Simulation summary

excess oxygen atom in a-Ru50Ti50, one simulation cell, energetically preferred site, four Ti atoms at 1.92, 1.98, 2.06 and 2.09 Å, ZPE neglected | RPBE on rescaled r²SCAN geometries (remark: not checked against measurements; a learned potential made the glass) | dissolution energy per atom from gaseous triplet O2 at the most stable site: -3.49 eV
excess oxygen atom in a-Ti42Si8N50, in one cell, at the most stable site, with nearby atoms Si 1.64, Ti 2.10, Ti 2.21 Å away, without zero-point energy | r2SCAN meta-GGA (remark: not checked against measurements; a most stable site has a host atom moved to another place, and a lower one may have been missed; a learned potential made the glass) | dissolution energy per atom from gaseous triplet O2 at the most stable site: -5.20 eV